Computed values

tetragonal GaB₂N₂P (I-4m2), +3.6% biaxial (001) strain at constant perpendicular cell length
functional: DFT-PBEsol
reciprocal of the direction-averaged inverse hole effective mass: 0.353 mₑ
energy relative to the unstrained structure: 34.52 meV atom⁻¹
average in-plane stress (tensile positive): 15.07 GPa